We ran PET-MAD-S 1.6 (machine-learned potential) on Cu5Ge2 in R-3m, #166 (under biaxial strain of -2.4% in the (0001) plane) and found that its E_strained − E_unstrained is 12.78 meV atom⁻¹ and its half-trace of the in-plane stress tensor (compression negative) is -6.584 GPa. When MoO3 in Cmcm is calculated with rev-vdW-DF2, the total-energy difference E − E_Pnma is 17.36 meV atom⁻¹. We ran SCAN on Pt3Cd in Pm-3m, #221 (remark: doubtful) and found that its average Fermi velocity is 4.218 10⁵ m/s. When Fe2CoPt in P4mm, #99 is calculated with PBE, the N(E) within ~0.4 eV of EF is 0.770 states/eV per atom, the spin polarisation near the Fermi level is -49.55 % and the highest spin moment of any atom is 2.942 Bohr magnetons. We ran r2SCAN on PdAu4Cu3Sn4 in C2/m, #12 ([001] axis strained uniaxially by -3.6%) and found that its atomic volume is 18.1 Å³/atom. When Ni (Fm-3m) is measured, the saturation moment per atom is 0.6 μB (bulk). When fcc nickel is calculated with PBE+SOC, the net magnetization is 0.64 Bohr magnetons per atom. We ran PET-OMat-S (machine-learned potential) on Sn5SiGe6 in P3m1, #156 (under biaxial strain of +3% in the (11-20) plane) and found that its E_strained − E_unstrained is 14.97 meV atom⁻¹ and its half-trace of the in-plane stress tensor (compression negative) is 2.688 GPa. As measured, Cu2O (Pn-3m) has a bulk modulus of 110 GPa (cuprite, low-temperature limit). We ran PBEsol on cuprite (cuprous oxide) (remark: doubtful) and found that its incompressibility is 130 GPa.